First-principles data

the elementary step MoOF4* + Si* → MoOF3* + SiF* on Mo(110) was studied in optB88-vdW//rev-vdW-DF2 (remark: this method puts whole depositions too far uphill), where its surface reaction energy ΔE, each adsorbate in its own cell equals -0.78 eV.